Calculated properties

[HSEsol+SOC] Ba2Pt3AuSn4 (space group P-4m2, no. 115): calculated band gap = 0.00 eV
[HSE12s+SOC] CoAu3Ta4 (space group P-3m1, no. 164): calculated band gap = 0.00 eV
[HSE06] KClF6 (space group R-3m, no. 166): calculated band gap = 4.46 eV
[sX-LDA] Ba2Sr2Se3Te (space group Pmmm, no. 47), (001) in-plane biaxial strain of -1%: calculated band gap = 2.14 eV